{"formula": "RuH(PF2)(PF3)* → RuH(PF3)* + PF2* on Ru(0001)", "xc": "RPBE//rev-vdW-DF2", "remark": "this method puts whole depositions too far uphill; a bond is so stretched that an adsorbate may be little more than its pieces; a ligand is bound by another atom than usual", "reaction energy E_rxn, non-interacting separate adsorbates [eV]": 0.15}